{"formula": "cubic Zr3Zn3N", "sg": "Fd-3m", "xc": "r2SCAN", "theoretical band gap [eV]": 0.00}